LAK on r²SCAN geometries gives monoclinic β-Ga$_2$O$_3$ (C2/m) with 2.78% of the O atoms replaced by I (1.6×10²¹ cm⁻³) (periodic array of neutral dopants, site beside 3 Ga (1 of them tetrahedral), at the undoped r2SCAN lattice, no spin-orbit coupling) (remark: the same calculation in HSE06 missed its lab check; forms that distort the whole host were lower) a calculated change in the band gap (undoped host with as many electrons in jellium) of -0.009 eV, a rise of the absorption edge (undoped host with as many electrons in jellium) of 1.345 eV, an optical effective mass (undoped host with as many electrons in jellium) of 0.482 m_e and a unscreened plasma energy (undoped host with as many electrons in jellium) of 2.13 eV. r2SCAN meta-GGA gives an O atom (neighbours Ga at 1.84 Å (which has 4 O), In at 2.17 Å (5 O), In at 2.25 Å (5 O), In at 2.42 Å (5 O); 3.09 Å from the defect) at an O vacancy (charge +1; the missing O was bonded to 4 In; nearest metals In at 2.0 Å, In at 2.2 Å, In at 2.3 Å, In at 3.0 Å and Ga at 3.2 Å) in amorphous In-Ga mixed oxide with a molar In-to-Ga ratio of 3:1 (remark: not checked against measurements; a learned potential made the glass; it may ionize in a larger cell; this form is never the stable one in HSE06) an isotropic ¹⁷O hyperfine coupling of -80.0 MHz, a principal ¹⁷O hyperfine value (smallest in size) of -70.0 MHz, a principal ¹⁷O hyperfine value (middle in size) of -71.0 MHz and a principal ¹⁷O hyperfine value (largest in size) of -98.0 MHz.